Calculated properties

compound & symmetry & theory & lowest optical phonon frequency at Γ (imaginary shown as negative) [1/cm] \\
\hline
cubic Li₂Ti₃TaO₈ & P4₃32, no. 212 & PET-OMat-S (machine-learned potential) & 77.04 \\
Hf4CdC3 & P63/mmc & PET-OMAD-S (machine-learned potential) & 22.89 \\
HgMgS2 & R3m & PET-OMat-S (machine-learned potential) & 45.56 \\
LaCoAl6 & P4/mmm & HSE06 & 88.67 \\